{"formula": "monoclinic V2CrCsO7", "sg": "P2/c, monoclinic", "xc": "r²SCAN+U and HSE06", "highest polar longitudinal frequency [cm-1]": 1037}
{"formula": "orthorhombic CrLaGeO5", "sg": "Pbam, orthorhombic", "xc": "r²SCAN+U", "remark": "without LO-TO splitting", "top optical phonon [cm⁻¹]": 793}
{"formula": "In2GeS4", "sg": "Pnma", "xc": "r2SCAN", "remark": "without LO-TO splitting", "top optical phonon [cm⁻¹]": 342}
{"formula": "hexagonal MgCaGe", "sg": "P-62m, hexagonal", "xc": "r²SCAN + SOC", "remark": "The undoped crystal's own electrons and holes change the coefficient by 10 μV/K or more up to 10¹⁸ per cm³ at 300 K, up to 10¹⁹ at 600 K and up to 10²⁰ at 900 K, and the second set's often at heavier doping and lower temperature too. Those values, of which some even have their sign reversed, hang on the gap, and on giving electrons and holes the same relaxation time. r2SCAN usually makes a gap too narrow. HSE06 gives these bands a gap of 0.24 eV", "undoped conductivity over relaxation time (a, 300 K) [×10¹⁸ per Ω m s]": 0.10, "undoped conductivity over relaxation time (a, 600 K) [×10¹⁸ per Ω m s]": 0.46, "undoped conductivity over relaxation time (a, 900 K) [×10¹⁸ per Ω m s]": 1.2, "undoped conductivity over relaxation time (c, 300 K) [×10¹⁸ per Ω m s]": 0.28, "undoped conductivity over relaxation time (c, 600 K) [×10¹⁸ per Ω m s]": 1.7, "undoped conductivity over relaxation time (c, 900 K) [×10¹⁸ per Ω m s]": 4.6}
{"formula": "orthorhombic Ti2HfN3", "sg": "Immm, orthorhombic", "xc": "PBEsol + SOC", "highest phonon energy [meV]": 83}
{"formula": "GaAlN2", "sg": "Pmc21", "xc": "r2SCAN", "largest longitudinal e [C/m²]": 1.03, "largest longitudinal d [pC/N]": 3.3, "largest shear d [pC/N]": 4.4, "size of hydrostatic d [pC/N]": 0.2, "largest longitudinal g [mV m/N]": 36.7, "largest thickness coupling k2 [%]": 3.0}
{"formula": "PdSeO3", "sg": "P21/m", "case": "at 300 K", "xc": "r²SCAN+rVV10", "median speed (heat carriers along the best direction) [km/s]": 1.8, "median lifetime (heat carriers along the best direction) [ps]": 17}
{"formula": "MgZn4O5", "sg": "P3m1", "xc": "r²SCAN + SOC", "undoped Seebeck coefficient with scattering by density of states (900 K) [μV/K]": -817}